According to PBEsol on HSE06 geometries, Sn on Si's site next to interstitial Na in α-quartz SiO2 [P3221] (charge 0, spin 1/2, about C1 symmetry) has a spin population summed over all Na atoms of 0.00 electrons, a spin population summed over all O atoms of 0.53 electrons, a spin population summed over all Si atoms of 0.01 electrons and a spin population summed over all Sn atoms of 0.46 electrons.